First-principles data

We ran r2SCAN+rVV10 on the (11-20) Mg3In2Se6 surface [R3] (top layer Se (out of Mg2Se2), then Mg (out of MgSe) and In2Se3, from the bulk band edges) and found that its VBM depth below vacuum is 6.0 eV.